First-principles data

Y2Rh3Zn in #194 was studied in r²SCAN, where its V_zz at the Y nucleus equals 0.68 ×10²¹ V/m², its quadrupole asymmetry parameter for yttrium equals 0.00, its V_zz at the Rh nucleus equals -7.96 ×10²¹ V/m², its quadrupole asymmetry parameter for rhodium equals 0.26, its V_zz at the Zn nucleus equals -5.04 ×10²¹ V/m² and its quadrupole asymmetry parameter for zinc equals 0.00.

Na2AcIrO6 in P21/c was studied in r²SCAN, where its V_zz at the Na nucleus equals 0.85 ×10²¹ V/m², its quadrupole asymmetry parameter for sodium equals 0.94, its magnitude of e²qQ/h at the Na site equals 2.14 MHz, its highest Na NQR frequency equals 1.22 MHz, its V_zz at the Ac nucleus equals -33.6 ×10²¹ V/m² and its quadrupole asymmetry parameter for actinium equals 0.68.

V3W in P4/mmm was studied in r²SCAN, where its V_zz at the W nucleus equals -3.84 ×10²¹ V/m² and its quadrupole asymmetry parameter for tungsten equals 0.15.

Li2AgZnF8 in #65 was studied in r²SCAN, where its V_zz at the Li nucleus equals -0.03 ×10²¹ V/m², its V_zz at the Ag nucleus equals 9.18 ×10²¹ V/m², its quadrupole asymmetry parameter for silver equals 0.27, its V_zz at the Zn nucleus equals -4.59 ×10²¹ V/m², its quadrupole asymmetry parameter for zinc equals 0.83 and its magnitude of e²qQ/h at the Zn site equals 13.5 MHz.

Within r²SCAN+U+rVV10, RbHgMnBr5 in #15 is found to have a V_zz at the Rb nucleus of 2.79 ×10²¹ V/m², a quadrupole asymmetry parameter for rubidium of 0.59, a magnitude of e²qQ/h at the Rb site of 9.01 MHz, a highest Rb NQR frequency of 4.75 MHz, a V_zz at the Mn nucleus of -1.25 ×10²¹ V/m² and a quadrupole asymmetry parameter for manganese of 0.87.

Within r²SCAN+U, PaPuMoO6 in #163 is found to have a V_zz at the Mo nucleus of 0.42 ×10²¹ V/m², a quadrupole asymmetry parameter for molybdenum of 0.00, a magnitude of e²qQ/h at the Mo site of 0.225 MHz, a highest Mo NQR frequency of 0.067 MHz, a V_zz at the O nucleus of 3.59 ×10²¹ V/m² and a quadrupole asymmetry parameter for oxygen of 0.64.

Within r²SCAN, Rh5Ge2As in #55 is found to have a V_zz at the Ge nucleus of 10.4 ×10²¹ V/m², a quadrupole asymmetry parameter for germanium of 0.15, a magnitude of e²qQ/h at the Ge site of 49.5 MHz, a highest Ge NQR frequency of 8.24 MHz, a V_zz at the As nucleus of 11.4 ×10²¹ V/m² and a quadrupole asymmetry parameter for arsenic of 0.03.

Cu3AsSe2S2 in #5 was studied in r²SCAN, where its V_zz at the S nucleus equals 17.6 ×10²¹ V/m², its quadrupole asymmetry parameter for sulfur equals 0.12, its magnitude of e²qQ/h at the S site equals 29.5 MHz and its highest S NQR frequency equals 14.8 MHz.

Within r²SCAN, BaPr2Ti3O10 in #63 is found to have a V_zz at the Ba nucleus of -17.9 ×10²¹ V/m², a quadrupole asymmetry parameter for barium of 0.38, a magnitude of e²qQ/h at the Ba site of 102 MHz and a highest Ba NQR frequency of 52.2 MHz.

Within r²SCAN, MnZn2H5 in #44 is found to have a V_zz at the Mn nucleus of 2.67 ×10²¹ V/m², a quadrupole asymmetry parameter for manganese of 0.55, a magnitude of e²qQ/h at the Mn site of 21.3 MHz, a highest Mn NQR frequency of 6.08 MHz, a V_zz at the Zn nucleus of -9.52 ×10²¹ V/m² and a quadrupole asymmetry parameter for zinc of 0.77.

Ba2RhTaO6 in #225 was studied in r²SCAN, where its V_zz at the Ba nucleus equals 0.00 ×10²¹ V/m², its V_zz at the Rh nucleus equals 0.00 ×10²¹ V/m², its V_zz at the Ta nucleus equals 0.00 ×10²¹ V/m², its V_zz at the O nucleus equals 8.36 ×10²¹ V/m², its quadrupole asymmetry parameter for oxygen equals 0.00 and its magnitude of e²qQ/h at the O site equals 5.18 MHz.

Ir3Cu in #166 was studied in r²SCAN, where its V_zz at the Cu nucleus equals -1.76 ×10²¹ V/m², its quadrupole asymmetry parameter for copper equals 0.00, its magnitude of e²qQ/h at the Cu site equals 9.38 MHz and its highest Cu NQR frequency equals 4.69 MHz.

Within r²SCAN+rVV10, TlCoS4 in P-1 is found to have a V_zz at the Tl nucleus of 10.5 ×10²¹ V/m², a quadrupole asymmetry parameter for thallium of 0.78, a V_zz at the Co nucleus of -2.79 ×10²¹ V/m², a quadrupole asymmetry parameter for cobalt of 0.88, a magnitude of e²qQ/h at the Co site of 28.4 MHz and a highest Co NQR frequency of 5.57 MHz.

Within r²SCAN, Cr2Rh2N in #166 is found to have a V_zz at the Cr nucleus of -0.96 ×10²¹ V/m², a quadrupole asymmetry parameter for chromium of 0.67, a magnitude of e²qQ/h at the Cr site of 3.49 MHz, a highest Cr NQR frequency of 1.87 MHz, a V_zz at the Rh nucleus of -0.75 ×10²¹ V/m² and a quadrupole asymmetry parameter for rhodium of 0.72.

cubic SrVO3 in #221 was studied in r²SCAN+U, where its V_zz at the Sr nucleus equals 0.00 ×10²¹ V/m², its V_zz at the V nucleus equals 0.00 ×10²¹ V/m², its V_zz at the O nucleus equals 3.57 ×10²¹ V/m², its quadrupole asymmetry parameter for oxygen equals 0.00, its magnitude of e²qQ/h at the O site equals 2.21 MHz and its highest O NQR frequency equals 0.663 MHz.

GdBiO3 in #148 was studied in r²SCAN, where its V_zz at the Gd nucleus equals 6.98 ×10²¹ V/m², its quadrupole asymmetry parameter for gadolinium equals 0.00, its magnitude of e²qQ/h at the Gd site equals 214 MHz, its highest Gd NQR frequency equals 107 MHz, its V_zz at the Bi nucleus equals -42.7 ×10²¹ V/m² and its quadrupole asymmetry parameter for bismuth equals 0.00.